{"compound": "C5H10N2O6", "space_group": "P2_1, No. 4", "system": "P = 6 GPa", "method": "HSE06+D3(BJ)", "theoretical direct band gap [eV]": 6.543}
{"compound": "Ti2W2N3", "space_group": "I4/mmm, No. 139", "method": "r²SCAN", "cell volume per atom [A^3/atom]": 10.7}
{"compound": "BaSrYFeO6", "space_group": "F-43m, No. 216", "method": "LDA", "remark": "doubtful: it includes the strain energy of another functional's geometry", "E_f [eV per atom]": -2.85}
{"compound": "Na2VS2F", "space_group": "C2/m, No. 12", "method": "LDA", "net magnetic moment μ [μ_B/atom]": 0.00}
{"compound": "silver zinc tin sulfide", "space_group": "I-42m, No. 121", "system": "P = 4.5 GPa", "method": "HSE", "relative volume change [%]": -6.371}
{"compound": "Li8Ba2Bi3Sb", "space_group": "Pm, No. 6", "method": "GGA-PBEsol", "cell volume per atom [A^3/atom]": 24.9}
{"compound": "RhCo3", "space_group": "P-6m2, No. 187", "method": "GGA-PBEsol", "density ρ [g/cm³]": 10.09, "mean NN distance [Å]": 2.471, "cell parameter a [Å]": 2.561, "c [Å]": 8.108, "mean distance d_avg of the 12 nearest atoms from the Rh site [Å]": 2.570}
{"compound": "α-magnesium sesquicarbide", "system": "(001) in-plane biaxial strain of +2%, no out-of-plane cell relaxation", "method": "HSE06+BSE", "lowest direct exciton binding energy [eV]": 0.642, "RI at 589 nm (incl. excitons)": 2.626}
{"compound": "In3GaN3Sb", "space_group": "P3m1", "system": "+0.5% uniaxial strain along [0001]", "method": "N12", "DOS within ~0.2 eV of EF [states/eV per atom]": 0.208}
{"compound": "TlPbI2Br", "space_group": "Pmmm, No. 47", "method": "PET-OMAD-S (machine-learned potential)", "cell volume per atom [A^3/atom]": 40.4}
{"compound": "K2FeSe2", "space_group": "Ibam", "method": "HSE", "theoretical bandgap energy [eV]": 1.59}
{"compound": "GaAl3P3Sb", "space_group": "R3m, No. 160", "method": "r²SCAN", "cell volume per atom [A^3/atom]": 22.5}